Simulation summary

A surface N atom (bonded to H and 3 Al; 0.1 Å above the adsorbate-free surface's top heavy atom) beside reacted acetylacetone (enol) (split into C5H7O2 (on Al and N) and H (on N)) on bare AlN(10-10) (coverage 1.08 per nm²) was studied in r2SCAN on r2SCAN+rVV10 geometries (remark: other products may be lower), where its ground-state QTAIM charge of N equals -2.04 e and its Bader charge on N in the core-hole state, including the charge of the hole equals -1.60 e.
An N atom (bonded to 2 C and Si, and to Al of the surface) of intact adsorbed SiH3(NMe2) on clean (110)-oriented NiAl surface (coverage 1.08 × 10¹⁴ cm⁻²) was studied in r2SCAN on r2SCAN+rVV10 geometries, where its ground-state QTAIM charge of N equals -1.62 e, its Bader charge on N in the core-hole state, including the charge of the hole equals -1.38 e and its number of electrons gained by the adsorbate on core-hole formation from Bader analysis, which overestimates the charge transfer equals 0.59.
A surface N atom (bonded to 5 Ti, and to Ru of the adsorbate; 0.1 Å below the adsorbate-free surface's top heavy atom) beside the adsorbed product of the step RuO4 → RuO3* + O* on bare TiN(100) (coverage 0.86 per nm²) was studied in r2SCAN on r2SCAN+rVV10 geometries (remark: may be in another magnetic state; the product may have lower forms), where its ground-state QTAIM charge of N equals -1.60 e and its Bader charge on N in the core-hole state, including the charge of the hole equals -1.40 e.
Within r2SCAN on r2SCAN+rVV10 geometries, an N atom (bonded to 3 Si, and to Ir of the surface) of intact adsorbed trisilylamine on Ir(111), with a quarter layer of O in fcc hollows (2×2) (coverage 0.98 per nm²) (remark: at best metastable, as a reacted form is lower) is found to have a ground-state QTAIM charge of N of -2.15 e, a Bader charge on N in the core-hole state, including the charge of the hole of -1.70 e and a number of electrons gained by the adsorbate on core-hole formation from Bader analysis, which overestimates the charge transfer of 0.46.
Ge on Si's site in beta-Si3N4 (space group P63/m) (charge -2) was studied in r²SCAN, where its Bader atomic charge at a single N site (distance to defect centre: 3.7 Å) equals -2.33 e, its Bader atomic charge at a single Si site (distance to defect centre: 3.7 Å) equals 3.09 e and its Bader atomic charge at a single N site (distance to defect centre: 5.2 Å) equals -2.34 e.
An N atom (bonded to 2 C, and to Al of the surface) of intact adsorbed imidazole on amorphous Al2O3 surface with OH at an areal density of 7.2 nm⁻² (coverage 0.90 × 10¹⁴ cm⁻²) was studied in r2SCAN on r2SCAN+rVV10 geometries (remark: one small patch, and a learned potential made the glass; the surface is metastable, as it has a lower form), where its ground-state QTAIM charge of N equals -1.42 e, its Bader charge on N in the core-hole state, including the charge of the hole equals -1.24 e and its number of electrons gained by the adsorbate on core-hole formation from Bader analysis, which overestimates the charge transfer equals 0.10.
Within r2SCAN on r2SCAN+rVV10 geometries, an N atom (in F2N; bonded to 2 F, and to Ge of the surface) of reacted NF3 (split into F2N (on Ge) and F (on Si)) on Si0.5Ge0.5(100)-(2×1):H with one H per dimer atom (coverage 0.82 × 10¹⁴ cm⁻²) (remark: one random arrangement of the alloy; other products may be lower) is found to have a ground-state QTAIM charge of N of 0.17 e.
An N atom (in C6H19N2Si, which has no bond to the surface; bonded to H, 2 C and Si) of reacted SiMe2(NMe2)2 (turned into C6H19N2Si (with H from the slab, with no bond to the surface)) on H/Ru(0001) (1 ML, fcc hollow) (coverage 0.99 × 10¹⁴ cm⁻²) was studied in r2SCAN on r2SCAN+rVV10 geometries (remark: other products may be lower; the hole is probably overscreened in this small cell; a charge-transfer final state, so the main line may lie higher), where its Bader charge on N in the core-hole state, including the charge of the hole equals -1.34 e and its number of electrons gained by the adsorbate on core-hole formation from Bader analysis, which overestimates the charge transfer equals 0.50.
A pair made of a Sn atom occupying a Ga lattice site and the N self-interstitial (Sn_Ga–N_i) in GaN (net charge 0 e) was studied in r²SCAN, where its Bader atomic charge at a single N site (distance to defect centre: 1.0 Å) equals -1.19 e, its Bader atomic charge at a single N site (distance to defect centre: 1.5 Å) equals -1.19 e, its Bader atomic charge at a single N site (distance to defect centre: 2.4 Å) equals -1.59 e, its Bader atomic charge at a single N site (distance to defect centre: 2.5 Å) equals -1.61 e, its Bader charge on a single Ga atom at 2.5 Å from the defect centre, the lower of 2 distinct values there equals 1.60 e and its net Bader charge of one gallium atom located 2.5 Å from the center of the defect, for the higher-valued of 2 kinds of site there equals 1.70 e.
Within r2SCAN on r2SCAN+rVV10 geometries, an N atom (in C6H18N3Sn; bonded to 2 C and Sn) of reacted Sn(NMe2)4 (split into C6H18N3Sn (on Co and Si) and C2H6N (on Si)) on bare CoSi2(111), ending in a Si-Co-Si trilayer (coverage 0.91 per nm²) (remark: other products may be lower) is found to have a ground-state QTAIM charge of N of -1.28 e.
A pair made of an O atom occupying a N lattice site and an interstitial H atom (O_N–H_i) in c-BN (charge 0, atom: N with 4 B at 1.53 to 1.59 Å, 1.9 Å from the defect) was studied in r²SCAN, where its N Bader charge q (ground state) equals -2.20 e and its defect-induced change in the Bader charge on nitrogen equals -0.01 e.
Within r2SCAN on r2SCAN+rVV10 geometries, an N atom (in C4H11HfN2; bonded to 2 C and Hf, and to Hf of the surface; N-C 1.46 to 1.48 Å, N-Hf 2.15 Å, N-surface Hf 2.27 Å) of the adsorbed product of the step O-Hf(NMe2)3* → O-Hf(NMe2)(NMeCH2)* + HNMe2 (earlier: Hf(NMe2)4 binds at O-H and loses NMe2 as HNMe2) on hydroxylated monoclinic HfO2(-111), with 2.3 terminal OH and 2.3 bridging OH per nm² (coverage 0.76 per nm²) (remark: the product may have lower forms) is found to have a ground-state QTAIM charge of N of -1.29 e, a Bader charge on N in the core-hole state, including the charge of the hole of -1.20 e and a number of electrons gained by the adsorbate on core-hole formation from Bader analysis, which overestimates the charge transfer of 0.27.